Simulation summary

Calculations on rutile ZnF2 (P42/mnm) (+1.6% uniaxial strain along [100]) with DFT-PBEsol yield a mean electron effective mass of 0.43 electron masses.

With DFT-PBEsol, we obtain for a two-dimensional structure of HfS2 a mean electron effective mass of 0.40 electron masses.

Calculations on Cd3MgSn2O8 (Pm) (+2% biaxial strain in the (100) plane) with DFT-PBEsol yield a mean electron effective mass of 0.17 electron masses.

Calculations on AlB3N4 (Imm2) with GFN1-xTB (tight binding) (remark: doubtful: it relaxed to a cell whose proportions differ from the given one's by over 8%) yield a mean electron effective mass of 1.39 electron masses.

Calculations on Ga4TeSeS2 (P3m1) with r2SCAN+D4 yield a mean electron effective mass of 0.17 electron masses.

Calculations on Sr2ZrSnO6 (P4/mmm) with DFT-PBE yield a mean electron effective mass of 0.31 electron masses.

With DFT-PBE, we obtain for B5P4Sb (Imm2) (remark: doubtful) a mean electron effective mass of 0.31 electron masses.

With r2SCAN+rVV10, we obtain for Sn2SbTaO6 (Pmm2) a mean electron effective mass of 0.64 electron masses.

Calculations on ordered Ga0.6Al0.4As (Imm2) with rSCAN yield a mean electron effective mass of 0.09 electron masses.

With DFT-PBEsol, we obtain for Mg2Cd2SSeTe2 (Pmm2) (+1% biaxial strain in the (001) plane, other dimensions held) a mean electron effective mass of 0.13 electron masses.

With DFT-PBEsol, we obtain for Sr2ZrTiO6 (I4/m) (remark: doubtful) a mean electron effective mass of 0.75 electron masses.

With rev-vdW-DF2, we obtain for MgTiO3 (R-3) (on the lattice of CdTiO3) a mean electron effective mass of 3.51 electron masses.

Calculations on ordered Hf0.25Ti0.75O2 (Cm) (-3.6% biaxial strain in the (001) plane, other dimensions held) with GFN1-xTB (tight binding) (remark: doubtful) yield a mean electron effective mass of 2.34 electron masses.

Calculations on Na2Si2O5 (Ccc2) (+1% biaxial strain in the (001) plane, other dimensions held) with DFT-PBE yield a mean electron effective mass of 0.51 electron masses.

Calculations on Cd3Zn3S5Se (Cm) (+1% biaxial strain in the (001) plane, other dimensions held) with optB88-vdW yield a mean electron effective mass of 0.13 electron masses.

Calculations on cubic SrZrO3 (Pm-3m) with DFT (r2SCAN) yield a mean electron effective mass of 0.51 electron masses.

Calculations on Sc2In2GaN5 (R3m) (+0.75% biaxial strain in the (0001) plane) with BLYP yield a mean electron effective mass of 0.15 electron masses.

With DFT-PBEsol, we obtain for GeTi3O8 (Immm) a mean electron effective mass of 0.84 electron masses.

With PBE+D3(BJ), we obtain for Ga3NSe3 (P-62m) a mean electron effective mass of 0.25 electron masses.

With DFT-PBEsol, we obtain for ZnCdGa4Se8 (C2) (on the lattice of ZnCdAl4Se8) a mean electron effective mass of 0.13 electron masses.

Calculations on Sn3ZnO4 (Cm) with DFT (LDA) yield a mean electron effective mass of 0.45 electron masses.

With PBE+D3(BJ), we obtain for CuBiBr2I2 (P2/m) a mean electron effective mass of 0.44 electron masses.

With vdW-DF, we obtain for WMoS4 (P-6m2) (-2.4% biaxial strain in the (0001) plane) a mean electron effective mass of 0.67 electron masses.

Calculations on CdZn3Te4 (P3m1) (-2.4% biaxial strain in the (0001) plane) with DFT (LDA) yield a mean electron effective mass of 0.07 electron masses.